Calculated properties

| formula | case | functional | remark | stable charge with the Fermi level at the VBM of monolayer WSe2 [e] | stable charge with the Fermi level at the CBM of monolayer WSe2 [e] |
|---|---|---|---|---|---|
| an O vacancy near the interface of amorphous Al2O3 on monolayer WSe2 | 2.5 Å into the amorphous Al2O3 from interface 2, at a site bonded to 3 Al | r2SCAN+rVV10 | one site in one model; shallow levels aren't counted; a lower structure may be missing | 2 | 0.00 |